Simulation summary

Within r²SCAN, Nb₂S₅ (P2₁/m) (remark: doubtful) is found to have a harmonic average of the effective mass of holes over crystal directions of 0.554 m_0.
Within M06, half-Heusler YPdSb is found to have a theoretical direct band gap of 1.971 eV.
Within r²SCAN, TiSi₃C₄ (P4̄m2) (remark: doubtful) is found to have an average electron effective mass of 0.38 m_0.
Within LDA, SrCuAg (P6̄m2) is found to have a density of states within about 0.2 eV of the Fermi energy of 0.392 states/eV per atom.
Within GGA-PBEsol, Mn2Ru4Al3In3 (I4/mmm) is found to have a lowest zone-center optical phonon frequency (negative if imaginary) of 51.46 cm⁻¹.
Within EAM (force field), Fe₇Pd (R3̄m) is found to have a volume per atom of 12 Å^3/atom.
NbCr₃ (Immm) was studied in GGA-PBEsol, where its density of states within about 0.2 eV of the Fermi energy equals 0.610 states/eV per atom, its average Fermi velocity equals 5.160 10⁵ m/s, its isotropic shear modulus μ (Hill approximation) equals 94.74 GPa, its Young's modulus E in the Hill approximation equals 251.5 GPa, its Poisson's ratio (Voigt–Reuss–Hill average) equals 0.327 and its polycrystalline longitudinal sound velocity equals 6.758 km s⁻¹.
Within GGA-PBEsol, Mg3Au4Al (P4/mmm) is found to have a bulk modulus of 102 GPa.
ZnCu₃O₄ (Pm3̄m) was studied in rVV10, where its enthalpy of formation equals -0.8 eV atom⁻¹.
Zr2CoIr3In2 (C222) (+3% biaxial strain in the (010) plane) was studied in HSE, where its density of states within about 0.2 eV of the Fermi energy equals 0.219 states/eV per atom, its spin polarisation near the Fermi level equals 54.67 %, its max. atomic spin moment m_s equals 1.796 μ_B, its energy difference ΔE with respect to the unstrained lattice equals -120.8 meV atom⁻¹ and its mean biaxial stress (tension positive) equals 1.058 GPa.
Within GGA-PBEsol, SrMg₄O₅ (C2/m) is found to have a bulk modulus of 101 GPa.
Within rVV10, InPbTe (R3̄m) is found to have a lowest zone-center optical phonon frequency (negative if imaginary) of 14.44 cm⁻¹.
NiCo2Sn2 (P3m1) was studied in r²SCAN, where its ρλ figure of merit for c-axis transport equals 22.31 10⁻¹⁶ Ω m².
Mg2Zn2Se3Te (Cm) was studied in PBEsol+D3, where its theoretical band gap equals 1.2 eV.
Sn₂Pb₂CGe₃ (Pmm2) was studied in LDA, where its θ_D^el equals 240.3 K.
Within LDA (VWN), AlB₂N₃ (Cm) (pressurized to 16 GPa) is found to have a theoretical band gap of 2.5 eV.